potassium digermanate in #9; r2SCAN+rVV10; density: 3.44 g cm⁻³; E_compound − E_competing phases: 28 meV atom⁻¹; cohesive energy per atom: 4.64 eV/atom
wurtzite beryllium oxide in #186; HSE06 (remark: or more); HSE06 minimum direct CB1–CB2 splitting near the CBM: 3 eV
CaLaFeWO6 in #4; r2SCAN+U; max. atomic moment: 3.45 Bohr magnetons; μ0M: 0.00 T; lowest energy among non-FM spin configurations, referenced to FM: -32 meV per magnetic atom
Fe2Co5Ga in #55, (041) surface plane; r2SCAN; surface energy: 2.0 J/m²
ilmenite cadmium metastannate; r2SCAN; density: 7.13 g cm⁻³; E_compound − E_competing phases: 1 meV atom⁻¹; cohesive energy per atom: 4.21 eV/atom; vs measured: CdSnO3 (perovskite type, Pnma): density 7.615 g/cm³ (X-ray cell volume)
Al2HfO5 in Cmcm; a fit to the RPA's screening (on r2SCAN's bands); range-separation parameter: 1.42 Å⁻¹
RbInTe2 in #140; HSE06+D3; cell volume per atom: 34 A^3/atom
ordered Mg0.5Hg0.5S in #122; HSE06; cell volume per atom: 24 A^3/atom
Rb2NiO2 in I4/mmm; r2SCAN+U; density: 3.85 g cm⁻³; E_compound − E_competing phases: -57 meV atom⁻¹
HfTa2Se6 in #12; r2SCAN+rVV10; elongation of the equilibrium crystal habit: 1.14; equilibrium morphology flatness: 2.46; proportion of the equilibrium particle surface occupied by the dominant facet type: 53 %; weighted surface energy of the Wulff shape: 0.339 J/m²; formation energy E_f of 5 nm NPs: -1.023 eV/atom; ECS sphericity: 0.76
Cs2KSbBr6 in Fm-3m; HSE06; calculated energy band gap: 3.6 eV
perovskite yttrium scandate; r2SCAN+rVV10; calculated energy band gap: 5.1 eV; vs measured: YScO3 (phase not stated): band gap 5.8 eV (film, co-sputtered on Ge)